Calculated properties

With r2SCAN+rVV10, we obtain for Mg$_2$Ge$_5$ZnO$_8$ (P4mm) (at 2 gigapascals) an average volume per atom of 13.0 A^3/atom.